First-principles data

gaseous SnBr2, name: tin dibromide; ωB97M-V without VV10//ωB97X-D3(BJ); electric dipole moment 2.94 D
gaseous AlH(CH3)2; PBE0-D3(BJ); μ 0.67 D; ε_HOMO -7.76 eV; calculated ε_LUMO − ε_HOMO 6.90 eV; E_ZPE 201.6 kJ/mol; S° at 298 K 318 J/(mol K)
gaseous NbO(OMe)3; PBE0-D3(BJ); molecular dipole moment 0.75 D; ε_HOMO -8.10 eV; calculated energy difference between the LUMO and the HOMO 7.73 eV; vibrational zero-point energy 336.6 kJ/mol; standard molar entropy S°_m(298 K) 462 J/(mol K); strongest IR band position (harmonic) 1155 cm⁻¹
gaseous SBr2, name: sulfur dibromide; ωB97M-V without VV10//ωB97X-D3(BJ); electric dipole moment 0.05 D
isolated system of one neutral lithium atom and one neutral bismuth atom, lowest electronic state found, positive if the Bi end is positive; scalar-relativistic r2SCAN; dipole moment at a separation of 1.5 Å -1.71 D; dipole moment at a separation of 1.6 Å -3.08 D; dipole moment at a separation of 1.8 Å -3.73 D; dipole moment at a separation of 2 Å -4.96 D; dipole moment at a separation of 2.2 Å -5.34 D; dipole moment at a separation of 2.4 Å -5.67 D
gaseous RhH(SiH3)(acac), acac: acetylacetonate; ωB97X-D3(BJ); electric dipole moment 0.45 D
gaseous [In(NEt2)3]2; PBE0-D3(BJ); molecular dipole moment 0.33 D; ε_HOMO -5.36 eV; calculated energy difference between the LUMO and the HOMO 5.12 eV; vibrational zero-point energy 2192.3 kJ/mol; standard molar entropy S°_m(298 K) 1071 J/(mol K); strongest IR band position (harmonic) 3120 cm⁻¹
isolated system of one neutral ruthenium atom and one neutral cesium atom, lowest electronic state found, positive if the Cs end is positive; scalar-relativistic r2SCAN; dipole moment at a separation of 0.35 Å -4.51 D; dipole moment at a separation of 0.4 Å -4.33 D; dipole moment at a separation of 0.45 Å -4.43 D; dipole moment at a separation of 0.5 Å -3.62 D; dipole moment at a separation of 0.6 Å 2.89 D; dipole moment at a separation of 0.7 Å 0.86 D